First-principles data

Q: What does HISS give for a normal Si-Si bond near the interface between SiO2 and Si0.75Ge0.25(001) strained to the Si lattice constant (1.6 Å into the Si0.75Ge0.25 from interface 1, total charge 0, reaction: Si-Si + HF → Si-F + H-Si) (remark: one path at one site in one model; the products have a lower arrangement; not checked against measurements)?
A: The final-state energy, E_FS, with the bare neutral site and HF in the gas phase as the energy zero is 0.23 eV.

Task: estimate the RPBE result for a regular arsenic-arsenic bond near the interface of Al2O3 with the arsenic-terminated (001) face of In0.5Ga0.5As (1.2 Å into the In0.5Ga0.5As from interface 1, the upper As-terminated (001) face of In0.5Ga0.5As against Al2O3, total charge 0, reaction: among the atoms of As-As + HF, a step that breaks As-As, Al-O and F-H and forms As-As, As-H, Al-F and Al-F) (remark: one path at one site in one model; an end point may not be fully relaxed; not checked against measurements).
Answer: final-state energy, E_FS, with the bare neutral site and HF in the gas phase as the energy zero -0.86 eV

Q: What does HSE06 give for an O vacancy near the interface of HfO2/SiO2 on Si(001) (2.6 Å into the amorphous SiO2 from interface 1, the upper (001) face of Si against SiO2, total charge 0, reaction: among the atoms of Si-Si + HF, a step that breaks F-H and forms Hf-O, O-Hf, Si-H and Si-F) (remark: one path at one site in one model; not checked against measurements)?
A: The final-state energy, E_FS, with the bare neutral site and HF in the gas phase as the energy zero is -3.29 eV.

Q: What does HISS give for regular hafnium-oxygen bond near the interface of amorphous HfO2 on amorphous InGa3Zn2O8 (1.6 Å into the amorphous HfO2 from interface 2, total charge 0, reaction: Hf-O + HF → Hf-F + H-O) (remark: one path at one site in one model; not checked against measurements)?
A: The final-state energy, E_FS, with the bare neutral site and HF in the gas phase as the energy zero is -0.37 eV.